First-principles data

ZrSc2Ir6Co3 (C2/m, #12); PBEsol; bulk modulus 245 GPa